Computed values

At the BLYP+D3 level, the ordered Ga0.2Al0.8Sb(11-20) surface (R3m) (4.3 Å thick film) (remark: doubtful: it includes the strain energy of another functional's geometry) shows a surface formation energy of 0.60 J/m^2.

According to MACE-MPA-0 (machine-learned potential), the SrSO3(010) surface (P2_1/m) (15.7 Å thick film) has a surface formation energy of 0.52 J/m^2.

At the PET-OMat-S (machine-learned potential) level, the ordered Cs0.5Rb0.5Cl(110) surface (P4/mmm) (10.1 Å thick film) shows a surface formation energy of 0.09 J/m^2.

According to rev-vdW-DF2, the FeB-type TiSi(001) surface (10.0 Å thick film) (remark: doubtful: it includes the strain energy of another functional's geometry) has a surface formation energy of 2.69 J/m^2.

According to DFT (PBEsol), the SnO2(10-10) surface (P3_121) (7.6 Å thick film) has a surface formation energy of 0.71 J/m^2.

According to MACE-MPA-0 (machine-learned potential), the AlIn2PAs2(010) surface (Imm2) (18.7 Å thick film) has a surface formation energy of 0.47 J/m^2.

In the lab, Pd (fcc, Fm-3m) shows a mean surface energy of 2.1 J/m². At the MEAM (force field) level, the (0001) surface of hcp Pd (P63/mmc) (13.9 Å film) shows a surface formation energy of 1.38 J/m^2.

At the DFT (PBE) level, the face-centered cubic Ru(110) surface (8.1 Å thick film) shows a surface formation energy of 2.78 J/m^2.

At the DFT (PBE) level, the (001) surface of PdNi (Pmmn) (10.8 Å film) shows a surface formation energy of 1.56 J/m^2.

At the DFT (PBE) level, the Na3As-type Rb3As(0001) surface (P6_3/mmc) (5.4 Å thick film) shows a surface formation energy of 0.17 J/m^2.

According to DFT (PBEsol), the CoMo2S4(100) surface (C2/m) (16.6 Å thick film) has a surface formation energy of 2.64 J/m^2.

At the MEAM (force field) level, the CsCl-type AlCo(110) surface (8.1 Å thick film) shows a surface formation energy of 1.79 J/m^2.

At the DFT-LDA level, the Co2C(001) surface (Pnnm) (5.7 Å thick film) shows a surface formation energy of 3.44 J/m^2.

At the r2SCAN+D3(BJ)-ATM level, the (010) surface of InGaN2 (Cm) (6.7 Å film) (remark: doubtful: it includes the strain energy of another functional's geometry) shows a surface formation energy of 1.72 J/m^2.

At the DFT (PBEsol) level, the MnRhS4(010) surface (P2_1/c) (5.5 Å thick film) (remark: doubtful) shows a surface formation energy of 1.22 J/m^2.

At the CHGNet 0.3.0 (machine-learned potential) level, the (100) surface of In4GaAs5 (Imm2) (6.5 Å film) shows a surface formation energy of 0.18 J/m^2.

According to PET-OMat-S (machine-learned potential), the Os(10-10) surface (P6_3/mmc) (11.9 Å thick film) has a surface formation energy of 3.26 J/m^2.

According to MACE-MPA-0 (machine-learned potential), the (10-10) surface of PtBi2 (P31m) (17.3 Å film) has a surface formation energy of 0.54 J/m^2.

Experimentally, Fe (δ, Im-3m) has a mean surface energy of 2.08 J/m² (solid at melting point). According to PET-OMat-S (machine-learned potential), the bcc Fe(001) surface (5.7 Å thick film) has a surface formation energy of 2.65 J/m^2.

At the MACE-MPA-0 (machine-learned potential) level, the (11-20) surface of ZrWC2 (P-6m2) (9.1 Å film) shows a surface formation energy of 2.51 J/m^2.

According to DFT (PBEsol), the (11-20) surface of InGaAs2 (P3m1) (6.3 Å film) (remark: doubtful: it includes the strain energy of another functional's geometry) has a surface formation energy of 0.54 J/m^2.

As measured, In (I4/mmm) has a mean surface energy of 0.63 J/m² (generally measured just below the melting point). At the PBEsol+D3(BJ) level, the In(0001) surface (P6_3/mmc) (13.8 Å thick film) shows a surface formation energy of 0.80 J/m^2.

According to PET-MAD-S 1.6 (machine-learned potential), the beta-Y2Si2O7(110) surface (16.1 Å thick film) has a surface formation energy of 1.16 J/m^2.

At the rVV10 level, the (001) surface of RhTe2 (Pa-3) (12.9 Å film) (remark: doubtful: it includes the strain energy of another functional's geometry) shows a surface formation energy of 0.58 J/m^2.